DFT-LDA predicts that an indium atom occupying a silicon lattice site in orthorhombic CdNa2O4Si in #20 (1 out of 4) (remark: doubtful: it includes the strain energy of another functional's geometry) has a substitution energy of 7.59 eV.

r²SCAN+rVV10 gives an aluminum atom occupying a germanium lattice site in orthorhombic lithium metagermanate in #36 (1 out of 6) a substitution energy of -0.89 eV.

PBE+D2 gives a zirconium atom occupying a niobium lattice site in rhombohedral MoNbO6V2 in #146 (1 out of 4) (remark: doubtful: it includes the strain energy of another functional's geometry) a substitution energy of -1.86 eV.

DFT (PBEsol) gives an yttrium atom occupying a scandium lattice site (site 4 of 4) in monoclinic InN8Sc7 in #12 (1 out of 21) (remark: doubtful: it includes the strain energy of another functional's geometry) a substitution energy of 0.74 eV.